First-principles data

| crystal | case | theory | remark | bond length d(O-Si) [angstrom] |
|---|---|---|---|---|
| amorphous SiO2 with 4.1 Si-CH3 per nm² | surface O atom (bonded to 2 Si; 2.9 Å below the adsorbate-free surface's top heavy atom) beside reacted acetylacetone (enol) (turned into C6H11O2 (with CH3 from the slab, on Si)), coverage 0.69 per nm² | r2SCAN+rVV10 | one small patch, and a learned potential made the glass; other products may be lower | 1.61 |